Computed values

intermetallic SrMgCu<sub>10</sub> (space group Pmmm), neutral vacant Cu site (VCu) (site 4 of 5), simulation box of 24 atoms / DFT (r2SCAN) / N(E) within ~0.4 eV of E<sub>F</sub> 0.331 states/eV per atom
LaRhAsF (101) (space group P4/nmm), 10.9 Å thick film / r²SCAN+SOC / N(E) within ~0.2 eV of E<sub>F</sub> 0.308 states/eV per atom
intermetallic FeCo<sub>3</sub>Pd<sub>2</sub> (space group P3m1) / vdW-DF2 / N(E) within ~0.2 eV of E<sub>F</sub> 0.924 states/eV per atom / spin polarisation of the electronic states near the Fermi level -58.08 % / largest on-site spin moment 2.515 μB
magnesium tin antimonide (Mg<sub>4</sub>SnSb) (space group P4/mmm), (101) slab, 7.8 Å thick film / BEEF-vdW / N(E) within ~0.2 eV of E<sub>F</sub> 0.222 states/eV per atom
NaCl-type TmAs / BEEF-vdW / total magnetic moment per atom 0.79 μB per atom
P (space group Amm2), neutral H interstitial, 24-atom cell, from the pure elements / rVV10 / defect formation energy 0.51 eV
Al2BPAs2 (space group P3m1) / PET-OMat-S (machine-learned potential) / c<sub>44</sub> 40.57 GPa / ν (Hill average) 0.269 / Vickers hardness predicted by an empirical model 6.688 GPa / polycrystalline longitudinal sound velocity 6.344 km s⁻¹ / transverse sound velocity v<sub>t</sub> of the polycrystalline aggregate 3.566 km s⁻¹ / Debye temperature (elastic) 438.8 K
AgCd3PS6 (space group Cc), neutral Cd interstitial, 44-atom cell, from the pure elements / DFT (r2SCAN) / defect formation energy 1.00 eV